Calculations on Zn4S3O (space group P3m1, #156) with PBEsol (remark: doubtful: the cell and its end members may not have kept one structure) yield an energy of mixing from ZnO and ZnS in the P63mc structure of 90.56 meV/atom.